Calculated properties

We ran DFT-HSE06 on C8H16N2O3 in P-1 and found that its theoretical direct gap Eg^dir is 6.18 eV and its theoretical Eg^SOC is 6.15 eV.
When MgFeP2O7 in P-1 is calculated with DFT-HSE06, the theoretical direct gap Eg^dir is 4.27 eV.
When Li2PbNpBr8 in P-1 is calculated with DFT-HSE06, the theoretical direct gap Eg^dir is 2.37 eV.
When Na3Al(HPO4)(PO4)(OH) in C2/m is calculated with DFT-HSE06, the theoretical direct gap Eg^dir is 6.48 eV and the theoretical Eg^SOC is 6.48 eV.
We ran DFT-HSE06 on Ba3Y2O5Br2 in I4/mmm and found that its theoretical direct gap Eg^dir is 5.23 eV and its theoretical Eg^SOC is 5.16 eV.
We ran DFT-HSE06 on CdZnSn2As4 in I-4 and found that its theoretical direct gap Eg^dir is 0.51 eV, its theoretical Eg^SOC is 0.39 eV and its theoretical lowest direct energy gap with spin–orbit effects is 0.39 eV.
When C18H20Ag2N8 in P-1 is calculated with DFT-HSE06, the theoretical direct gap Eg^dir is 3.75 eV and the theoretical Eg^SOC is 3.74 eV.
When NaAlH3BP2O10 in C2/c is calculated with DFT-HSE06, the theoretical direct gap Eg^dir is 8.01 eV and the theoretical Eg^SOC is 8.01 eV.
We ran GW (G0W0 from r²SCAN) on Ba2MnF6 in P-3m1 and found that its theoretical direct gap Eg^dir is 7.89 eV, its theoretical Eg^SOC is 7.88 eV, its QP renormalization factor Z_VBM is 0.78 and its CBM quasiparticle weight Z is 0.86.
We ran DFT-HSE06 on C10H12ClNO3S in P-1 and found that its theoretical direct gap Eg^dir is 4.84 eV and its theoretical Eg^SOC is 4.80 eV.
When BeZnSi2As4 in I-4 is calculated with GW (G0W0 from r²SCAN), the theoretical direct gap Eg^dir is 1.99 eV, the QP renormalization factor Z_VBM is 0.79, the CBM quasiparticle weight Z is 0.80, the theoretical Eg^SOC is 1.88 eV and the theoretical lowest direct energy gap with spin–orbit effects is 1.90 eV.
We ran DFT-HSE06 on VTc2O8 in C2/m and found that its theoretical direct gap Eg^dir is 1.01 eV.